Calculated properties

| Compound | Space group | Case | Functional | Remark | Result |
|---|---|---|---|---|---|
| hexagonal Na2Be3S4 | #187 | +2.4% biaxial strain in the (0001) plane, other dimensions held | DFT (PBE) | - | effective mass of electrons 0.61 m_0 |
| δ-TiCu | P4/mmm | +3.6% uniaxial strain along [100] | vdW-DF-cx | without LO-TO splitting | highest phonon wavenumber at q = 0 (without LO–TO splitting) 241 cm⁻¹ |